First-principles data

Q: What does GGA-PBEsol give for monoclinic TiCsTeSe (Cc, #9)?
A: The computed band gap is 0.26 eV.

Task: estimate the HSE result for a (110)-oriented surface of orthorhombic SnZrTe4 (Imma, #74) (film thickness 8.4 Å).
Answer: computed band gap 0.27 eV